DFT results

Q: What does HSE06 give for BiPbF7 (P-1) (remark: doubtful: it includes the strain energy of another functional's geometry)?
A: The formation enthalpy is -2.07 eV atom⁻¹.

Q: What does r²SCAN give for a 2D form of cadmium bromide (CdBr$_{2}$)?
A: The formation enthalpy is -1.17 eV atom⁻¹.

Q: What does r²SCAN+D3(BJ) give for triclinic Cu$_{2}$CdPbSeS$_{3}$ (P1) (remark: doubtful: it includes the strain energy of another functional's geometry)?
A: The formation enthalpy is -0.45 eV atom⁻¹.

Q: What does MS-PBEl give for Hf6SnSi (Pm-3)?
A: The formation enthalpy is -0.24 eV atom⁻¹.

Task: estimate the r²SCAN result for Mg3ZnIn2P2N8 (P1).
Answer: formation enthalpy -0.76 eV atom⁻¹

Task: estimate the MACE-MPA-0 (machine-learned potential) result for cubic ZrCo$_{2}$Al (Pm$\bar{3}$m).
Answer: formation enthalpy -0.42 eV atom⁻¹

Q: What does PBEsol give for rhombohedral Pb$_{2}$SnCd$_{2}$Te$_{5}$ (R3m)?
A: The formation enthalpy is -0.31 eV atom⁻¹.

Q: What does SevenNet-0 (machine-learned potential) give for tetragonal PbLaN (P4/nmm)?
A: The formation enthalpy is -0.79 eV atom⁻¹.

Q: What does RPA@r²SCAN give for trigonal Mo$_{2}$SSe$_{3}$ (P3m1)?
A: The formation enthalpy is -0.82 eV atom⁻¹.

Task: estimate the PBEsol result for orthorhombic Cu$_{4}$Zn$_{2}$SiGeS$_{8}$ (Amm2).
Answer: formation enthalpy -0.54 eV atom⁻¹

Task: estimate the r²SCAN result for CoFe7 (Fm-3m).
Answer: formation enthalpy 0.09 eV atom⁻¹

Q: What does PBEsol give for tetragonal BaPbHfNbO$_{6}$ (P4/nmm)?
A: The formation enthalpy is -2.79 eV atom⁻¹.